DFT results

When Au2CuSn [P4mm, No. 99] is calculated with PBEsol, the E_form is -0.05 eV atom⁻¹. We ran r²SCAN on hexagonal WO3 [P6/mmm, No. 191] (remark: doubtful: it includes the strain energy of another functional's geometry) and found that its E_form is -2.22 eV atom⁻¹. In experiments on WO3 (distorted ReO3 type), the formation enthalpy is -200 kcal/mol (298 K). When TiWN2 [P-6m2, No. 187] is calculated with MACE-MPA-0 (machine-learned potential), the E_form is -0.92 eV atom⁻¹. We ran SevenNet-0 (machine-learned potential) on D03 Cu3Al and found that its E_form is -0.17 eV atom⁻¹. As measured, Cu3Al (phase not stated) has a formation enthalpy of -0.182 eV/atom (298 K). When Zn3SeTe2 [Imm2, No. 44] is calculated with MACE-MPA-0 (machine-learned potential), the E_form is -0.56 eV atom⁻¹. When PbSi7 [Pm, No. 6] is calculated with revTPSS (remark: doubtful: it includes the strain energy of another functional's geometry), the E_form is 0.21 eV atom⁻¹. When In3P2Sb [P3m1, No. 156] is calculated with PET-OMAD-S+D3(BJ) (machine-learned potential), the E_form is -0.05 eV atom⁻¹. When Cd2HgZn3Te6 [P3m1] (P3m1 order with 30% unlike pairs) is calculated with PBEsol, the E_form is -0.32 eV atom⁻¹.